Calculated properties

Task: estimate the r²SCAN result for the complex formed by Si on the Ga site and Ca on the Ga site in hexagonal GaN (spin-polarized, total moment 1 μB at charge state +1 and 0 μB at charge state 0) (remark: one charge would lose its carrier to a band; from an extrapolated curve; such barriers missed their lab check, and real ones can be far lower).
Answer: non-radiative hole-capture barrier by Marcus theory, starting from charge state 0 0.13 eV

Task: estimate the optB88-vdW on rev-vdW-DF2 geometries result for an ordered monolayer of the phosphonic acid C11H26NO3P (R-PO(OH)2 → RPO3H* + ½ H2, R = 11-aminoundecyl) on pristine (110) facet of Mo (4.77 molecules/nm², 1 per cell) (remark: not checked against measurements).
Answer: per-molecule reaction energy ΔEr (from the uncoated surface and gaseous reactant, ΔEr < 0 favorable) -4.30 eV

Q: What does HISS give for N on the O site in hafnon (HfSiO₄) (μ_tot(q = +2) = 1 μB, μ_tot(q = +1) = 0 μB, q = +2 in a metastable atomic configuration) (remark: one charge is never the lowest (negative U); the same atoms are lower as another defect; the spin is unsure)?
A: The mass-weighted displacement ΔQ between charge states +2 and +1 is 2.65 amu^½ Å and the maximum atomic displacement between charge states +2 and +1 is 0.22 Å.

Q: What does HSE give for a Ge dangling bond (backed by two O and one Ge) with added OH near the interface of GeO2 on Ge(001) (model 2) (1.2 angstroms inside the GeO₂ (amorphous) from interface 1) (remark: one site in one model; shallow levels aren't counted; a lower structure may be missing)?
A: The equilibrium charge state for any Fermi level position in the Ge gap is 0.00 e.

Q: What does RPBE give for W diffusion in bulk hcp Ru (remark: the same calculation in r2SCAN missed its lab check)?
A: The activation energy for migration of the W–vacancy pair on Ru sites is 2.26 eV.

Task: estimate the r2SCAN on r2SCAN+rVV10 geometries result for an F atom (in F5W; bonded to W) of the adsorbed product of the step O-H* + WF6 → O-WF5* + HF on dimerized Ge(100) (2×1) fully covered by OH/H pairs, one per dimer, with the OH groups in line along one side of the row (adsorption density 0.78 nm⁻²) (remark: the product may have lower forms).
Answer: ground-state Bader charge of F -0.62 e

Task: estimate the G0W0@ωB97X-D3(BJ)//ωB97X-D3(BJ) result for gaseous As(NH2)(OtBu)2 (name: aminobis(tert-butoxy)arsine).
Answer: binding energy of occupied level 13 counted down from the HOMO, degenerate levels counted once 15.3 eV, binding energy of occupied level 14 counted down from the HOMO, degenerate levels counted once 15.7 eV, binding energy of occupied level 15 counted down from the HOMO, degenerate levels counted once 15.9 eV, binding energy of occupied level 16 counted down from the HOMO, degenerate levels counted once 16.5 eV, binding energy of occupied level 17 counted down from the HOMO, degenerate levels counted once 17.4 eV and binding energy of occupied level 18 counted down from the HOMO, degenerate levels counted once 18.3 eV

Q: What does GGA-PBEsol give for the band of the symmetric N-H stretch of NH2 bonded to Si (one mode per cell) at the reacting site after the step N-H* + HfBr4 → N-HfBr3* + HBr on β-Si3N4(0001) with 6.0 NH2 and 6.0 NH per nm² (1.5 nm² cell) (remark: the product may have lower forms)?
A: The avg. bond length (stretching bonds) is 1.022 Å.

Task: estimate the PBEsol ΔSCF on r2SCAN+rVV10 geometries result for an O atom (bonded to H and C; donating an H bond to O) of intact adsorbed acetylacetone (enol) on pristine platinum (111) substrate (adsorption density 0.94 nm⁻²) (remark: not checked against measurements).
Answer: core-level O 1s binding-energy shift (relative to O bonded to H and C in gaseous Hacac, after adding the adsorbate-free surface's work function) -0.69 eV

Task: estimate the LAK on r2SCAN geometries result for a Ga atom (bonded to 5 O; 2.84 Å from the defect) at interstitial H (charge -1; as H on metal; nearest metals Ga at 1.7 Å, Ga at 1.9 Å, Ga at 2.8 Å, Ga at 2.9 Å and In at 3.3 Å) in amorphous In-Ga-Zn oxide (In:Ga:Zn = 3:2:1) (remark: such values missed their lab check; a learned potential made the glass; usually not the lowest form at this charge).
Answer: gallium-71 quadrupolar coupling C_Q 13.8 MHz

Task: estimate the RPBE ΔSCF on r2SCAN+rVV10 geometries result for a surface Cu atom (bonded to 9 Cu, and to F of the adsorbate; level with the adsorbate-free surface's top heavy atom; one of 5 alike) beside intact adsorbed SnF4 on pristine copper (111) substrate (adsorption density 1.14 nm⁻²) (remark: its lab check passed, but had no case like this; partly dissociated, with a bond stretched by over 18%).
Answer: binding energy of the Cu 2p3/2 photoemission line (zero at the Fermi level, calibrated using one measured line) 932.40 eV and Cu 2p3/2 BE shift from the substrate signal -0.41 eV

Task: estimate the r2SCAN+rVV10 on rev-vdW-DF2 geometries result for an ordered monolayer of the carboxylic acid C12H24O3 (R-COOH → RCOO* + ½ H2, R = 11-hydroxyundecyl) on bare Ag(111) (remark: this kind of calculation missed its lab check).
Answer: coverage Γ of lowest E per molecule (tested at 3.97, 4.63 and 5.56) 5.56 molecules/nm²

Task: estimate the r2SCAN+rVV10//rev-vdW-DF2 result for NO on iridium(111) with a Me-amd precoverage of 2.5 per nm² (1.61 nm² cell, Me-amd: N,N'-dimethylacetamidinate) (remark: the same calculation in rev-vdW-DF2 missed its lab check on clean surfaces).
Answer: surface binding energy of the adsorbate, Eb (negative if bound) -2.52 eV

Q: What does HSE give for a Mo interstitial in ordered AlSb₀.₅As₀.₅ in P-4m2 (ordered alloy) (remark: a lower state may be missing; a further charge may be stable; a charge may not be stable; this method missed its lab check)?
A: The highest stable defect charge state is 2 e.

Task: estimate the HISS result for the complex formed by In on the Hf site and F on the O site in monoclinic HfO₂ (O sublattice position coordinated by 3 Hf atoms, mean separation 2.08 Å, total spin magnetization 1 μB (charge state -1), 0 μB (charge state -2)) (remark: one charge is never the lowest (negative U); it has rearranged away from the named sites; one vibration describes it poorly; from an extrapolated curve; such values missed their lab check).
Answer: HR factor, q = -2, starting at the q = -1 geometry 66

Q: What does PBE0-D3(BJ) on r2SCAN+rVV10 geometries give for the reaction Al-O + HCl → Al-Cl + H-O of one molecule with one Al-O bond in Al₃O₃N in the amorphous state (one representative 1.83 Å bond, attacked Al coordinated by 4 O and 1 N, leaving O by 3 Al at 114° and 129° to that bond) (remark: a learned potential made the glass; the molecule falls apart with no barrier; the attacked bond doesn't fully break)?
A: The computed Γ-point electronic gap of the cell in the reaction's final state is 5.75 eV.